Simulation summary

compound, case, method, remark, "initial-state energy, E_IS, with the lone neutral dangling bond and H₂ in the gas phase as the energy zero [eV]", saddle-point energy relative to the neutral dangling bond and H₂ at infinite separation [eV], "final-state energy, E_FS, with the bare neutral dangling bond and H₂ in the gas phase as the energy zero [eV]", total-energy change from separated reactants to separated products [eV]
C dangling bond backed by three Si near the nitrided SiO₂/4H-SiC interface on the polar faces, "0.9 Å into the 4H-SiC from interface 2, the C face, (000-1), of 4H-SiC against nitrided SiO2, total charge 0, reaction: C• + H2 → C-H + H", RPBE, one path at one site in one model; the same calculation in HSE06 missed its lab check, 1.11, 1.15, 1.15, 0.48
silicon dangling bond back-bonded to three oxygen atoms near the interface of SiO₂ with Si(111), "4.8 Å into the amorphous SiO2 from interface 2, total charge 0, reaction: Si• + H2 → Si-H + H", LC-ωPBE, one path at one site in one model; the same calculation in HSE06 missed its lab check, 0.19, 0.62, 0.28, 0.22